Task: estimate the r²SCAN+rVV10 result for a vacuum-separated ZrO2 (011) slab containing 12 cation planes and constructed from the non-centrosymmetric orthorhombic structure (space group Pca2_1) (polar c axis, bare surfaces) (remark: the same calculation in HSE06 missed its lab check; it may have no barrier to the lower form; only metastable; the k-mesh can miss a band edge).
Answer: bulk-referenced ionization potential of the positively polarized surface 5.32 eV and ionisation energy I from bulk Ev at the surface with negative bound charge 7.63 eV

Q: What does r²SCAN+rVV10 give for a vacuum-separated Hf0.5Zr0.5O2 (111) slab containing 10 cation planes and constructed from the non-centrosymmetric orthorhombic structure (space group Pca2_1) (1 × (F⁻ adsorbate on the positive side, substitutional F at an O site on the negative side) per 45 Å² cell, Hf and Zr occupying alternate planes, polar along c) (remark: not checked against measurements; the k-mesh can miss a band edge)?
A: The ionization energy I at the face with positive polarization charge is 7.37 eV, the ionization energy of the negative polar surface is 6.53 eV, the electron affinity (positive polarization face) is 3.46 eV, the P− surface electron affinity is 2.63 eV and the calculated energy band gap (counting any surface states) is 3.90 eV.

Task: estimate the one-shot HSE06 on r²SCAN+rVV10 orbitals and geometries result for an isolated slab with 6 metal-atom layers built from bulk antipolar Pbca Hf0.5Zr0.5O2 in the (001) orientation (indexed on a 10.0 × 5.2 × 5.1 Å cell, Hf and Zr in alternate planes, bare, doped with 1 Si for Hf per 53 Å² cell, dopants in the middle layers) (remark: not checked against measurements; the k-mesh can miss a band edge).
Answer: ionization energy (IE) on the side with the higher vacuum energy 7.83 eV, surface ionization potential on the side where the vacuum level lies lower 7.80 eV, higher-vacuum-level-side electron affinity 2.70 eV, electron affinity Eea of the termination with the lower vacuum energy 2.67 eV and calculated energy band gap (counting any surface states) 5.13 eV

Q: What does one-shot HSE06 on r²SCAN+rVV10 orbitals and geometries give for a free-standing GeO2(110) thin film (rutile, P42/mnm, 6 cation layers) (2×1 cell with bare faces: 2 La substituted for Ge, 1 V_O, 36 Å² cell, dopant layer = 2nd cation layer from the surface) (remark: not checked against measurements; the k-mesh can miss a band edge)?
A: The ionisation potential of the dopant-side surface is 7.49 eV, the IP (far surface) is 9.07 eV, the dopant-side electron affinity is 4.52 eV, the electron affinity (EA) at the face farther from the dopants is 6.10 eV and the calculated energy band gap (counting any surface states) is 2.97 eV.

Task: estimate the one-shot HSE06 on r²SCAN+rVV10 orbitals and geometries result for a free-standing (001) film of 6 cation layers cut from monoclinic (P21/c) ZrO2 (2×1 cell, bare, doped with 1 Be for Zr and 1 O vacancy per 54 Å² cell, dopants in the outermost cation layer) (remark: not checked against measurements; the k-mesh can miss a band edge).
Answer: ionisation potential of the dopant-side surface 8.53 eV, IP (far surface) 8.82 eV, dopant-side electron affinity 3.05 eV, electron affinity (EA) at the face farther from the dopants 3.34 eV and calculated energy band gap (counting any surface states) 5.48 eV

Q: What does r²SCAN+rVV10 give for a free-standing (011) film of 8 cation layers cut from antipolar orthorhombic (Pbca) HfO2 (indexed on a 10.0 × 5.2 × 5.0 Å cell, with 6 H2O taken up on each face per 72 Å² cell) (remark: not checked against measurements; some molecules are loosely bound and turn easily; sensitive to the arrangement of H; the k-mesh can miss a band edge)?
A: The ionisation energy (mean of both faces) is 6.16 eV, the electron affinity referenced to the mean vacuum level of the two surfaces is 1.28 eV and the calculated energy band gap (counting any surface states) is 4.88 eV.

Task: estimate the one-shot HSE06 on r²SCAN+rVV10 orbitals and geometries result for a t-ZrO2 (101) slab in vacuum (P42/nmc, 6 cation layers) (indexed on a 3.6 × 3.6 × 5.2 Å cell, with 2 H2O taken up on each face, doped with 1 La for Zr and 1 interstitial H per 45 Å² cell, dopants in the outermost cation layer) (remark: not checked against measurements; includes a lasting rearrangement of the host; sensitive to the arrangement of H; the k-mesh can miss a band edge).
Answer: ionisation potential of the dopant-side surface 7.18 eV, IP (far surface) 7.70 eV, dopant-side electron affinity 1.28 eV, electron affinity (EA) at the face farther from the dopants 1.80 eV and calculated energy band gap (counting any surface states) 5.90 eV

Task: estimate the one-shot HSE06 on r²SCAN+rVV10 orbitals and geometries result for a free-standing (0001) film of 6 cation layers cut from hexagonal (P-3m1) La2O3 (indexed on a 3.9 × 3.9 × 6.1 Å cell, 2×2 cell, bare, doped with 1 Sc for La per 53 Å² cell, dopants in the middle layers) (remark: not checked against measurements; the k-mesh can miss a band edge).
Answer: ionization energy (IE) on the side with the higher vacuum energy 6.44 eV, surface ionization potential on the side where the vacuum level lies lower 5.98 eV, higher-vacuum-level-side electron affinity 1.35 eV, electron affinity Eea of the termination with the lower vacuum energy 0.89 eV and calculated energy band gap (counting any surface states) 5.09 eV